First-principles data

* Ti2Ta3W2 (C2/m): r²SCAN density of states at the Fermi level with spin-orbit coupling 1.15 per eV per atom, cohesive energy with SOC 6.71 eV/atom